First-principles data

Ce2Sc2Si2O in I4/mmm by r2SCAN meta-GGA -> average Bader volume of Ce 24.3 Å3, average Bader volume of Sc 10.9 Å3, average Bader volume of Si 32.0 Å3, average Bader volume of O 12.2 Å3